LiBiSe2 (R-3m) | r²SCAN | hole mass (harmonic mean over directions): 1.112 m_e | melting point: 1069 K
Al$_2$Ga$_2$PAs$_3$ (R3m) | GFN1-xTB (tight binding) | volume: 22.6 Å³/atom
CdZnSiTe$_4$ (Aem2) | PBE (remark: doubtful) | hole mass (harmonic mean over directions): 0.326 m_e
Ni7Al2Ge2 (P-6m2), -2.25% biaxial strain in the (0001) plane | PBEsol | calculated band gap: 0.00 eV
ordered AlSe$_{0.75}$S$_{0.25}$ (P3m1) | PBE+D3(BJ) (remark: doubtful) | volume: 23.7 Å³/atom
TiNi$_6$Al (P4/mmm) | PBE | lattice constant a: 3.601 Å | lattice constant c: 7.116 Å | density: 7.686 g/cm³ | mean distance to the nearest neighbour: 2.525 Å
ScAlGa2N4 (R3m), +0.8% biaxial strain in the (0001) plane | PBE | volume: 10.0 Å³/atom
Fe$_6$Co (C2/m) | PBE | shortest distance from Fe to its first shell of neighbours: 2.453 Å | longest distance from Fe to its first shell of neighbours: 2.481 Å
Ni2Cu (P-3m1) | PBEsol | volume: 10.7 Å³/atom
ordered PbS$_{0.375}$Se$_{0.625}$ (Pm), +0.8% biaxial strain in the (001) plane | HSE06 | calculated smallest direct gap: 0.889 eV
BaSrZr$_2$Se$_6$ (P-6m2), on the lattice of BaSrZr2S6 | SCAN | density of states within about 0.2 eV of the Fermi level: 0.182 states/eV per atom
titanium digermanide (TiGe$_2$) (Immm) | PET-MAD-S 1.6 (machine-learned potential) (remark: doubtful: it relaxed to a cell whose proportions differ from the given one's by over 8%) | formation energy: -0.20 eV/atom
FeRhPdAl (Pmmm) | MACE-MPA-0 (machine-learned potential) (remark: not the ground state) | lowest optical phonon at the zone centre (negative if imaginary): 75.68 cm⁻¹
InGaN2 (P3m1), -1% biaxial strain in the (0001) plane | PBE | energy relative to the unstrained cell: 2.563 meV/atom | mean in-plane stress, positive in tension: -2.907 GPa
19H-SiC (P3m1), +1% biaxial strain in the (10-10) plane, other dimensions held | RPBE | calculated band gap: 1.91 eV; vs measured: unstrained SiC (α (hexagonal), P63mc): band gap = 3.0 eV
Zr$_3$SiO$_8$ (Immm) | r²SCAN | density: 5.160 g/cm³ | mean distance to the nearest neighbour: 1.917 Å | lattice constant a: 6.264 Å | lattice constant b: 6.608 Å | lattice constant c: 6.683 Å | mean distance from the Zr site to its 6 nearest neighbours: 2.098 Å
TaW2Re (F-43m) | PET-OMat-S (machine-learned potential) | longitudinal speed of sound in a polycrystal: 4.985 km/s | transverse speed of sound in a polycrystal: 2.699 km/s | elastic Debye temperature: 353.8 K
Sr$_2$HfTiO$_6$ (I4/m) | PBEsol (remark: without LO-TO splitting) | highest zone-center phonon frequency: 822 cm-1
IrNi$_7$Si$_8$ (Cm), at 4 GPa | PBEsol | calculated band gap: 0.00 eV
HfNb$_2$CN$_2$ (I4mm) | MACE-MPA-0 (machine-learned potential) | shear modulus (Hill average): 132.8 GPa | Young's modulus (Hill average): 346.7 GPa | elastic constant C11: 498.3 GPa | elastic constant C12: 268.3 GPa | elastic constant C13: 157.4 GPa | elastic constant C33: 519.9 GPa
WMo3Se2Te6 (P3m1), +1.5% uniaxial strain along [0001] | rVV10 | lattice constant a: 3.531 Å | lattice constant c: 28.39 Å | density: 7.559 g/cm³ | mean distance to the nearest neighbour: 2.706 Å | shortest distance from W to its first shell of neighbours: 2.606 Å | longest distance from W to its first shell of neighbours: 2.766 Å
ordered Si$_{0.5}$Ge$_{0.5}$ (R-3m), -1% biaxial strain in the (11-20) plane | PBEsol | lowest optical phonon at the zone centre (negative if imaginary): 71.26 cm⁻¹
In$_3$GaSe$_2$S$_2$ (P3m1), +3% biaxial strain in the (0001) plane | rev-vdW-DF2 | energy relative to the unstrained cell: 11.12 meV/atom | mean in-plane stress, positive in tension: 2.082 GPa
CdZn3Se2Te2 (Pm), +2.4% biaxial strain in the (001) plane, other dimensions held | PBEsol (remark: doubtful) | hole mass (harmonic mean over directions): 0.467 m_e